First-principles data

| compound | symmetry | system | functional | result |
|---|---|---|---|---|
| MoCoRh5Pb | Pmmm | - | PET-OMat-S (machine-learned potential) | enthalpy of formation -0.05 eV atom⁻¹ |
| MgSc2In | Fm-3m | - | r2SCAN | enthalpy of formation -0.37 eV atom⁻¹ |
| AgPt7 | #225 | using the Pt7Ni cell parameters | HSE06 | lowest q = 0 optical phonon frequency ν_opt (minus sign if imaginary) 94.41 cm^-1 |
| Al4CuSi | #166 | - | SCAN | computed E_gap 0.00 eV |
| AuBaSb | #109 | - | r2SCAN | unit cell dimension a 4.768 Å; lattice parameter c 16.54 Å; D_calc 8.057 g cm⁻³; ⟨d_NN⟩ 3.041 Å; average distance d_avg from Au to the 3 nearest atoms 2.755 Å |
| LaKS2 | #166 | - | PBEsol | highest Γ-point phonon frequency of the simulation cell 246.1 cm^-1 |
| VInO4 | #63 | shear strain of +2.25% between the [010] and [001] directions | BLYP | computed E_gap 2.61 eV |
| In2GaAlSb3P | Cm | - | vdW-DF | enthalpy of formation -0.21 eV atom⁻¹ |